First-principles data

crystal & space group & method & remark & energy relative to the C222 order with 100% unlike pairs [meV/atom] \\
\hline
Rb2Li2ZrS4 & C2 & DFT (r2SCAN) & doubtful: it includes the strain energy of another functional's geometry & 119.3 \\